Within scalar-relativistic r2SCAN, a free pair of neutral yttrium and silver atoms (stationary Ag atom bombarded by Y at the stated lab energy, classical treatment, repulsive wall only, lowest state found) (remark: not checked against measurements) is found to have a nuclear stopping cross section (at 182 eV) of 433 eV Å², a nuclear stopping cross section (at 547 eV) of 836 eV Å², a nuclear stopping cross section (at 1824 eV) of 1610 eV Å² and a nuclear stopping cross section (at 5473 eV) of 2550 eV Å².